Calculated properties

[r²SCAN] non-crystalline In–Ga–Zn oxide with [In]:[Ga]:[Zn] = 1:4:1, O atom (bonded to 3 Ga; to 3 Ga and 1 Zn without the defect; 1.74 Å from the defect) at interstitial H (charge +1; as a hydroxyl; nearest metals Zn at 2.5 Å, Ga at 2.6 Å, In at 2.6 Å, Ga at 2.8 Å and Ga at 2.8 Å) (remark: such values missed their lab check; a learned potential made the glass; includes a lasting rearrangement of the glass): quadrupole coupling C_Q of ¹⁷O = -3.91 MHz, field-gradient asymmetry η = 0.83
[LAK on r²SCAN geometries] amorphous In-Ga-Zn oxide (In:Ga:Zn = 2:1:3), O atom (bonded to 2 In, 1 Ga and 1 Zn; 2.78 Å from the defect) at an O vacancy (charge +2; the missing O was bonded to 2 In and 1 Zn; nearest metals In at 2.3 Å, In at 2.5 Å, Zn at 2.8 Å, Ga at 2.9 Å and Ga at 3.0 Å) (remark: such values missed their lab check; a learned potential made the glass): quadrupole coupling C_Q of ¹⁷O = 4.26 MHz
[LAK on r²SCAN geometries] amorphous In-Ga-Zn oxide (In:Ga:Zn = 1:2:1), O atom (bonded to 1 In and 2 Ga at 1.82 to 2.10 Å), defect-free, quenched sample 6 (remark: such values missed their lab check; a learned potential made the glass): quadrupole coupling C_Q of ¹⁷O = 5.21 MHz
[r²SCAN with semicore states] non-crystalline In–Ga–Zn oxide with [In]:[Ga]:[Zn] = 3:1:1, O atom (bonded to 1 In and 1 Ga at 1.81 to 2.04 Å), non-defective cell, melt-quench realization 8 (remark: such values missed their lab check; a learned potential made the glass): quadrupole coupling C_Q of ¹⁷O = 5.11 MHz
[LAK on r²SCAN geometries] non-crystalline In–Ga–Zn oxide with [In]:[Ga]:[Zn] = 3:2:1, O atom (bonded to 4 In at 2.06 to 2.20 Å), non-defective cell, melt-quench realization 6 (remark: such values missed their lab check; a learned potential made the glass): quadrupole coupling C_Q of ¹⁷O = -0.96 MHz
[LAK on r²SCAN geometries] amorphous In-Zn oxide (In:Zn = 1:1), O atom (bonded to 4 In; 3.78 Å from the defect) at interstitial H (charge -1; as a hydroxyl; nearest metals In at 2.5 Å, In at 2.7 Å, In at 2.8 Å, In at 2.8 Å and In at 3.1 Å) (remark: such values missed their lab check; a learned potential made the glass; it may ionize in a larger cell; metals trap two of the electrons, and in HSE06 such forms are almost never as stable as charge +1): quadrupole coupling C_Q of ¹⁷O = -2.97 MHz
[r²SCAN] amorphous In-Zn oxide (In:Zn = 5:1), O atom (bonded to 4 In; 3.18 Å from the defect) at an O vacancy (charge +2; the missing O was bonded to 1 In and 2 Zn; nearest metals In at 2.2 Å, Zn at 2.3 Å, Zn at 2.5 Å, In at 3.2 Å and In at 3.7 Å) (remark: such values missed their lab check; a learned potential made the glass): quadrupole coupling C_Q of ¹⁷O = -2.15 MHz, field-gradient asymmetry η = 0.47
[r²SCAN] amorphous In-Ga mixed oxide with a molar In-to-Ga ratio of 2:1, O atom (bonded to 3 In and 1 Ga; 2.55 Å from the defect) at an O vacancy holding one H (charge -1; as H on metal; the missing O was bonded to 2 In and 1 Ga; nearest metals Ga at 1.9 Å, In at 2.2 Å, In at 2.3 Å, In at 3.0 Å and In at 3.6 Å) (remark: such values missed their lab check; a learned potential made the glass; it may ionize in a larger cell; metals trap two of the electrons, and in HSE06 such forms are almost never as stable as charge +1; includes a lasting rearrangement of the glass): quadrupole coupling C_Q of ¹⁷O = 1.69 MHz, field-gradient asymmetry η = 0.65
[r²SCAN] amorphous In-Ga mixed oxide with a molar In-to-Ga ratio of 1:1, O atom (of a hydroxyl; neighbours Ga at 1.94 Å (which has 4 O), In at 2.28 Å (6 O), In at 2.40 Å (4 O); H at 1.004 Å; 1.0 Å from the defect) at interstitial H (charge -1; as a hydroxyl; nearest metals Ga at 2.3 Å, Ga at 2.6 Å, In at 2.6 Å, Ga at 2.6 Å and In at 2.7 Å) (remark: such values missed their lab check; a learned potential made the glass; metals trap two of the electrons, and in HSE06 such forms are almost never as stable as charge +1; includes a lasting rearrangement of the glass; the sign means little, as η is near 1): quadrupole coupling C_Q of ¹⁷O = -3.96 MHz, field-gradient asymmetry η = 0.89
[r²SCAN with semicore states] amorphous In-Zn mixed oxide with a molar In-to-Zn ratio of 1:2, O atom (bonded to 1 In and 3 Zn at 1.91 to 2.22 Å), non-defective cell, melt-quench realization 5 (remark: such values missed their lab check; a learned potential made the glass): quadrupole coupling C_Q of ¹⁷O = 2.09 MHz
[HSE06 on r²SCAN geometries] amorphous In-Zn mixed oxide with a molar In-to-Zn ratio of 2:1, O atom (of a hydroxyl; neighbours Zn at 2.02 Å (which has 4 O), Zn at 2.09 Å (4 O), In at 2.33 Å (6 O); H at 0.967 Å; 0.97 Å from the defect) at interstitial H (charge +1; as a hydroxyl; nearest metals Zn at 2.4 Å, Zn at 2.5 Å, Zn at 2.5 Å, In at 2.8 Å and Zn at 2.9 Å) (remark: such values missed their lab check; a learned potential made the glass): quadrupole coupling C_Q of ¹⁷O = -7.23 MHz, field-gradient asymmetry η = 0.17
[LAK on r²SCAN geometries] amorphous In-Ga-Zn oxide (In:Ga:Zn = 2:3:1), O atom (bonded to 2 In and 1 Ga; 3.09 Å from the defect) at an O vacancy with one H 2.9 Å away (charge -1; as H on metal; the missing O was bonded to 2 In and 2 Ga; the metals nearest to the vacant site are Zn at 0.9 Å, In at 2.2 Å, In at 2.4 Å, Ga at 2.6 Å and Zn at 3.4 Å) (remark: such values missed their lab check; a learned potential made the glass; metals trap two of the electrons, and in HSE06 such forms are almost never as stable as charge +1): quadrupole coupling C_Q of ¹⁷O = 4.40 MHz
[r²SCAN with semicore states] non-crystalline In–Ga–Zn oxide with [In]:[Ga]:[Zn] = 2:1:2, O atom (bonded to 3 In and 1 Zn at 1.99 to 2.17 Å), non-defective cell, melt-quench realization 5 (remark: such values missed their lab check; a learned potential made the glass): quadrupole coupling C_Q of ¹⁷O = -1.98 MHz
[HSE06 on r²SCAN geometries] non-crystalline In–Ga–Zn oxide with [In]:[Ga]:[Zn] = 1:3:2, O atom (bonded to 1 In, 1 Ga and 2 Zn; 2.78 Å from the defect) at interstitial H (charge -1; as H on metal; nearest metals Ga at 1.6 Å, Zn at 2.3 Å, Zn at 2.4 Å, Ga at 2.7 Å and Zn at 3.1 Å) (remark: such values missed their lab check; a learned potential made the glass; usually not the lowest form at this charge): quadrupole coupling C_Q of ¹⁷O = -1.82 MHz
[LAK on r²SCAN geometries] non-crystalline In–Ga–Zn oxide with [In]:[Ga]:[Zn] = 2:1:1, O atom (bonded to 3 In and 1 Ga at 2.02 to 2.29 Å), non-defective cell, melt-quench realization 8 (remark: such values missed their lab check; a learned potential made the glass; the sign means little, as η is near 1): quadrupole coupling C_Q of ¹⁷O = 2.03 MHz
[LAK on r²SCAN geometries] amorphous Ga-Zn oxide (Ga:Zn = 2:1), O atom (bonded to 3 Ga; 3.12 Å from the defect) at an O vacancy holding two H (charge 0; as two H on metals; the missing O was bonded to 2 Ga and 2 Zn; nearest metals Ga at 2.2 Å, Ga at 2.4 Å, Zn at 2.5 Å, Zn at 2.6 Å and Ga at 3.6 Å) (remark: such values missed their lab check; a learned potential made the glass): quadrupole coupling C_Q of ¹⁷O = 5.91 MHz